First-principles data

We ran DFT-r2SCAN on CaBi7Cu7TcO8Se8 (Pm) and found that its largest atomic magnetic moment is 2.82 μB, its magnetisation μ_0M is 0.00 T and its energy advantage of parallel spin alignment over the best alternative arrangement is -44 meV per magnetic atom.

We ran DFT-r2SCAN on GaSbO3 (R-3) and found that its V/N is 15.6 Å³/atom.